Simulation summary

With r2SCAN+rVV10 shifted to the HSE06 gap, we obtain for K2IBr (space group R-3m) an E_onset (direct absorption, α = 1/μm) of 4.98 eV, a theoretical blueshift of the absorption onset from the bandgap of 0.06 eV, an E_onset (direct absorption, α = 10/μm) of 6.18 eV, an optical absorption coefficient for vertical transitions at a wavelength of 589 nm of 0.00 per μm and an ideal solar cell efficiency for a 0.5 μm thick absorber with direct absorption only of 0.0 %. With r2SCAN + SOC, we obtain for Pb3Se2At2 (space group C2/m) a valence-band spin splitting of 0.00 meV, a spin-splitting parameter α of the valence band of 0.00 eV Å, a SOC-induced conduction-band spin splitting of 0.00 meV and a linear spin-splitting coefficient of the conduction band of 0.00 eV Å. With r2SCAN+U, we obtain for LiCeIn2Cl6 (space group C2/m) a convex hull distance ΔE_hull of 44 meV per atom and a density of 3.45 g/cm³. With r2SCAN, we obtain for YMnB4 (space group Pbam) an elastic stiffness C11 of 507 GPa, an elastic stiffness C12 of 63.7 GPa, an elastic stiffness C13 of 70.4 GPa, an elastic stiffness C22 of 499 GPa, an elastic stiffness C23 of 67.3 GPa and an elastic stiffness C33 of 342 GPa. With r2SCAN, we obtain for TiCoAl (space group P-62m) an elastic stiffness C11 of 243 GPa, an elastic stiffness C12 of 124 GPa, an elastic stiffness C13 of 107 GPa, an elastic stiffness C33 of 192 GPa and an elastic stiffness C44 of 88.4 GPa. With r2SCAN, we obtain for Ag3SF (space group R3) a mean Bader effective charge QB of Ag of 0.47 e, a mean Bader effective charge QB of S of -0.65 e and a mean Bader effective charge QB of F of -0.77 e. With r2SCAN, we obtain for TaNb4Au (space group P2/m) a bulk resistivity times mean free path along the axis where the product is largest of 11.8 ×10⁻¹⁶ Ω m². With r2SCAN, we obtain for β-BaZn2As2 (space group I4/mmm) a zz component of the Ba electric-field-gradient tensor in its principal axis system of -1.10 ×10²¹ V/m², an asymmetry parameter of the electric field gradient at Ba of 0.00, a magnitude of CQ(Ba) of 6.26 MHz, a Ba NQR frequency ν_NQR (highest line) of 3.13 MHz, a zz component of the Zn electric-field-gradient tensor in its principal axis system of -0.44 ×10²¹ V/m² and an asymmetry parameter of the electric field gradient at Zn of 0.00. With r2SCAN+U, we obtain for TlSr3NiO6 (space group C2/c) a m(Ni) of 1.00 μB. With r2SCAN + SOC, we obtain for C32H32Br2N4Pd (space group P-1) a valence-band spin splitting of 0.00 meV, a spin-splitting parameter α of the valence band of 0.00 eV Å, a SOC-induced conduction-band spin splitting of 0.00 meV and a linear spin-splitting coefficient of the conduction band of 0.00 eV Å. With r2SCAN+rVV10, we obtain for Tl3InSe2 (space group C2/m) a N(EF) with SOC of 0.16 per eV per atom. With r2SCAN, we obtain for Ti5In2Sb (space group I4/mmm) a theoretical bandgap energy of 0.0 eV. With r2SCAN, we obtain for Sr4YTi3O12 (space group Im-3m) a formation energy from the elements of -3.3 eV atom⁻¹. Calculations on OsO3F2 (space group P21/c) with r2SCAN+rVV10 yield an elastic shear modulus of 17.1 GPa, a Young's modulus (Y) of 41.3 GPa, a Poisson ratio of 0.21, a density of 6.02 g/cm³, a hydrostatic bulk modulus of 23.6 GPa and a universal anisotropy factor AU of 0.56. Calculations on Y2Rh2Au (space group P4/mbm) with r2SCAN yield an Y 4d orbital occupancy per atom of 1.9, a barycentre of the filled part of the Y 4d band referenced to the Fermi energy of -2.79 eV, a Rh 4d orbital occupancy per atom of 8.5, a barycentre of the filled part of the Rh 4d band referenced to the Fermi energy of -2.39 eV, an Au 5d orbital occupancy per atom of 9.6 and a barycentre of the filled part of the Au 5d band referenced to the Fermi energy of -4.84 eV. With r2SCAN, we obtain for Ca6Pd2Ga (space group Immm) a calcium 3d density of states at the Fermi energy per eV per calcium atom of 0.45, a palladium 4d density of states at the Fermi energy per eV per palladium atom of 0.093, a gallium 4s density of states at the Fermi energy per eV per gallium atom of 0.025 and a gallium 4p density of states at the Fermi energy per eV per gallium atom of 0.78. With r2SCAN+rVV10 shifted to the HSE06 gap, we obtain for BiAuF8 (space group P2_1/m) a static refractive index n(0) of 1.96, an electronic contribution to the dielectric constant of 3.85, a n(589 nm) of 2.11, a zero-frequency electronic birefringence Δn(0) of 0.157, a birefringence value (Δn) at λ = 589 nm of 0.305 and an E_onset (direct absorption, α = 1/μm) of 2.70 eV. With HSE06, we obtain for CaZnSnAs2 (space group Cmc21) a theoretical bandgap energy of 1.2 eV. Calculations on Ba12MgIn7 (space group R-3) with r2SCAN yield a barium 5d density of states at the Fermi energy per eV per barium atom of 0.38, an indium 5s density of states at the Fermi energy per eV per indium atom of 0.014 and an indium 5p density of states at the Fermi energy per eV per indium atom of 0.30. Calculations on Ba2MgAu4Al3 (space group P-4m2) with r2SCAN yield a Ba 5p orbital occupancy per atom of 6.0, a barycentre of the filled part of the Ba 5p band referenced to the Fermi energy of -13.55 eV, an Au 5d orbital occupancy per atom of 9.7, a barycentre of the filled part of the Au 5d band referenced to the Fermi energy of -5.05 eV, an Al 3p orbital occupancy per atom of 2.6 and a barycentre of the filled part of the Al 3p band referenced to the Fermi energy of -2.70 eV. With r2SCAN, we obtain for Ca3Pd4Sb4 (space group Immm) an average Bader volume per Ca atom of 13.9 Å^3, an average Bader volume per Pd atom of 21.5 Å^3 and an average Bader volume per Sb atom of 29.0 Å^3. Calculations on Ba(O2)2 (space group C2) with r2SCAN yield an effective hole mass along a direction tilted 22° from the c axis of 3.9 mₑ, a hole mass 9° off [101] of 5.7 mₑ and an effective hole mass parallel to b of 13 mₑ. With r2SCAN+rVV10, we obtain for RbGdS2 (space group R-3m) a site-averaged Gd spin moment (incl. induced contributions) of 7 μB. With r2SCAN, we obtain for SrAlSnH (space group P3m1) an in-plane electron effective mass m*ab of 0.21 mₑ and an electron effective mass along the c axis of 1.4 mₑ.